Simulation summary

According to r²SCAN+U+rVV10, Ti₂Cs₃Br₉ (Cmc2₁) has an electron mass (along a) of 2.5 m_e and an electron mass (along c) of 5.5 m_e.

According to r²SCAN shifted to the HSE06 gap, Gd₂GeO₇C (P1̄) has a refractive index at 589 nm (at 11° from c) of 1.79, a refractive index at 589 nm (at 25° from b) of 1.85 and a refractive index at 589 nm (at 38° from a) of 1.87.

At the HSE06 level, La₆P₂TeS₃ (C2/m) shows a calculated band gap with spin-orbit coupling of 0.00 eV.

At the r2SCAN level, NiP (Pbca) shows an absorption of a small sphere in water (400 to 700 nm) of 13 μm²/μm³ and an absorption of a small sphere in water (700 to 1350 nm) of 4.9 μm²/μm³.

According to r2SCAN, TiRh₂S₄ (C2/m) has an elastic constant (C11) of 188 GPa, an elastic constant (C12) of 81.7 GPa, an elastic constant (C13) of 49.9 GPa, an elastic constant (C22) of 195 GPa, an elastic constant (C23) of 61.6 GPa and an elastic constant (C33) of 182 GPa.

According to r²SCAN+rVV10, RuCo₅Te₁₂ (C2/m) has a net magnetic moment of 0.00 μB per atom.

According to r2SCAN, Ni₂PuSi₂ (I4/mmm) has a field gradient Vzz (Ni) of -0.85 ×10²¹ V/m², a field gradient's asymmetry (Ni) of 0.45, a quadrupole coupling size (Ni) of 3.32 MHz, a highest NQR line (Ni) of 1.71 MHz, a field gradient Vzz (Si) of 2.57 ×10²¹ V/m² and a field gradient's asymmetry (Si) of 0.00.

According to r2SCAN, GaAuCu (I4mm) has an interband ε2 (3 eV) of 12 and an interband ε2 (5 eV) of 5.0.

According to r2SCAN, TaAlCa₂O₆ (I4/m) has a hole mass (in the ab plane) of 3.0 m_e and a hole mass (along c) of 1.2 m_e.

At the r2SCAN level, Ti₃P (I4̄) shows a reflectance (450 nm) of 49 %, a reflectance (550 nm) of 55 %, a reflectance (633 nm) of 56 % and a reflectance (650 nm) of 57 %.

At the r²SCAN+rVV10 shifted to the HSE06 gap level, AmO₈I₂ (P2₁/c) shows an onset of direct absorption at 1 per μm of 3.06 eV, a calculated onset above band gap of 0.10 eV, an onset of direct absorption at 10 per μm of 3.54 eV, a direct absorption at 589 nm of 0.00 per μm and an efficiency of an ideal solar cell 0.5 μm thick by direct absorption of 4.0 %.

According to r2SCAN, AlGaAu₄ (P4/mmm) has an absorption of a small sphere in water (400 to 700 nm) of 15 μm²/μm³ and an absorption of a small sphere in water (700 to 1350 nm) of 3.3 μm²/μm³.